DFT results

Compound & System & Method & Remark & Indium-115 quadrupolar coupling C_Q [MHz] \\
\hline
low-density a-InGaZnO4 (ρ = 4.75 g/cm³) & In atom (bonded to 5 O at 2.08 to 2.20 Å), quenched structure 8, no defects & r2SCAN with semicore states & such values missed their lab check, which had only other elements; a learned potential made the glass; the sign means little, as η is near 1 & 134 \\